Calculated properties

At the hybrid DFT (HSE06) level, Nb2V4N3 [C2] shows a density of states within about 0.4 eV of the Fermi level of 0.382 states/eV per atom, a shear modulus (Hill average) of 140.2 GPa, a Young's modulus (Hill average) of 362.8 GPa, a highest zone-centre vibration of the computed cell of 738.3 cm⁻¹, an energy of mixing from Nb2N and V2N in the P-31m structure of 70.97 meV/atom and a Poisson's ratio (Hill average) of 0.294.
According to WC, B2 LiPd has a density of states within about 0.4 eV of the Fermi level of 0.337 states/eV per atom.
According to DFT (r2SCAN), In2B4As3Bi3 [P3m1] (on the lattice of In2B4As3Sb3) has a density of states within about 0.4 eV of the Fermi level of 0.059 states/eV per atom.
According to DFT (LDA), In3GaN2Sb2 [Cm] has a density of states within about 0.4 eV of the Fermi level of 0.180 states/eV per atom.
According to r2SCAN+rVV10, Hf5TiFe4Ni2 [I4/mmm] has a density of states within about 0.4 eV of the Fermi level of 0.656 states/eV per atom and an energy of mixing from Hf3Fe2Ni and Ti3Fe2Ni in the P4/mmm structure of 11.75 meV/atom.
According to PBEsol+SOC, WCo [Pmma] has a density of states within about 0.4 eV of the Fermi level of 0.925 states/eV per atom.
At the TASK level, TaVS5 [P-1] shows a density of states within about 0.4 eV of the Fermi level of 0.423 states/eV per atom.
According to DFT (PBEsol), Zr3C2S [P63/mmc] has a density of states within about 0.4 eV of the Fermi level of 0.212 states/eV per atom, a shear modulus (Hill average) of 133.9 GPa, a Young's modulus (Hill average) of 326.6 GPa, an elastic constant C11 of 357.7 GPa, an elastic constant C12 of 99.02 GPa and an elastic constant C13 of 121.0 GPa.
At the PBEsol+SOC level, AgAuNi10 [C2/m] shows a density of states within about 0.4 eV of the Fermi level of 1.534 states/eV per atom, a largest spin moment on one atom of 0.557 μB and a largest orbital moment on one atom, in size of 0.048 μB.
According to DFT (PBEsol), Au6TeO6 [R-3] has a density of states within about 0.4 eV of the Fermi level of 0.348 states/eV per atom, an elastic constant C11 of 93.47 GPa, an elastic constant C12 of 51.83 GPa, an elastic constant C13 of 55.17 GPa, an elastic constant C33 of 75.71 GPa and an elastic constant C44 of 10.94 GPa.
At the DFT (r2SCAN) level, Sc2MnAgC [P4/mmm] (+1.5% uniaxial strain along [001], other dimensions held) shows a density of states within about 0.4 eV of the Fermi level of 0.486 states/eV per atom, a highest zone-centre vibration of the computed cell of 679.1 cm⁻¹, a largest spin moment on one atom of 3.178 μB, an energy relative to the unstrained cell of 2.600 meV/atom and a uniaxial stress, positive in tension of 3.319 GPa.
At the r2SCAN+rVV10 level, Nb6Pt3Cu2Ni [C2/m] shows a density of states within about 0.4 eV of the Fermi level of 0.646 states/eV per atom and an energy of mixing from Nb2PtNi and Nb2PtCu in the P4/mmm structure of -2.022 meV/atom.
According to r2SCAN+D3(BJ), 3R-NbS2 has a density of states within about 0.4 eV of the Fermi level of 0.695 states/eV per atom and a highest zone-centre vibration of the computed cell of 392.7 cm⁻¹.
According to r2SCAN+SOC, Cd3HgO4 [Pm-3m] has a density of states within about 0.4 eV of the Fermi level of 0.099 states/eV per atom.
According to DFT (PBEsol), Au2InSn7 [P1] has a density of states within about 0.4 eV of the Fermi level of 0.404 states/eV per atom, a shear modulus (Hill average) of 17.88 GPa, a Young's modulus (Hill average) of 48.92 GPa, a highest zone-centre vibration of the computed cell of 141.0 cm⁻¹, a Poisson's ratio (Hill average) of 0.368 and a longitudinal speed of sound in a polycrystal of 3.085 km/s.
At the r2SCAN+rVV10+SOC level, Cu2ZrTe3 [C2/m] (at 4 GPa) shows a density of states within about 0.4 eV of the Fermi level of 0.118 states/eV per atom.